Within GGA-PBEsol, a supported Zn_5 cluster on θ-TaN(0001) terminated by a complete NH layer at the next N positions (most stable 3D or vertical isomer) (remark: an idealized termination) is found to have a shortest Zn-Zn distance within the cluster of 2.56 Å, a shortest distance to a surface N atom of 2.02 Å, a net Bader charge on the cluster of 0.74 e, a net Hirshfeld spin moment on the cluster of 0.0 μB and an adhesion energy against the free cluster frozen in this shape (positive if bound) of 1.39 eV.